DFT results

## amorphous Al2O3 with 7.2 OH per nm², C atom (bonded to 3 H and C) of intact adsorbed butanal, coverage 0.90 per nm²
HSE06 ΔSCF on r²SCAN+rVV10 geometries results
remark: one small patch, and a learned potential made the glass; the surface is metastable, as it has a lower form
core-level C 1s binding energy (from the vacuum level of the adsorbate-free surface, calibrated to one measured line): 290.69 eV

## amorphous oxide with a metal composition of In:Ga:Zn = 3:1:2, O atom (bonded to 3 In and 1 Zn; 3.43 Å from the defect) at an O vacancy (charge 0; the missing O was bonded to 3 In and 1 Zn; nearest metals Zn at 1.5 Å, In at 2.0 Å, In at 2.4 Å, In at 2.7 Å and In at 3.4 Å)
r2SCAN results
remark: such values missed their lab check; a learned potential made the glass; includes a lasting rearrangement of the glass
quadrupole coupling C_Q of ¹⁷O: -1.47 MHz
field-gradient asymmetry η: 0.78

## wurtzite-structure Al$_{0.67}$Sc$_{0.33}$N with 6.25% cation-site occupancy by hafnium and 2.08% charge-compensating metal-site vacancies, stress-free, one quasi-random Al28Sc16Hf3N48 cell
r²SCAN+rVV10 results
remark: this method missed its lab check
optical permittivity perpendicular to c: 5.15
optical permittivity along c: 5.45

## wet-etch step in which aqueous HF$_2$⁻ breaks the Ge-Si bond of the SiGe cluster model GeH(OH)$_2$-SiH$_3$, 3 further explicit waters, etchant at 1 mol/L, direct path with no adduct
PBE0-D3(BJ)/SMD//B3LYP-D4 results
remark: this method missed its lab check; the change with temperature is unreliable; ωB97M-V's barriers for Ge and SiGe are far above those from measured etch rates
log10 of the Eyring rate per bond in s⁻¹ (80 °C, 1 mol/L of etchant): -9.6